Calculated properties

Q: What does r²SCAN give for Ag1 S2 Sc1 [P-3m1, trigonal] (remark: without LO-TO splitting)?
A: The top zone-centre optical mode is 321 cm^-1.

Task: estimate the r²SCAN result for Ca1 F1 Se2 Y1 [P4/nmm, tetragonal] (remark: without LO-TO splitting).
Answer: top zone-centre optical mode 335 cm^-1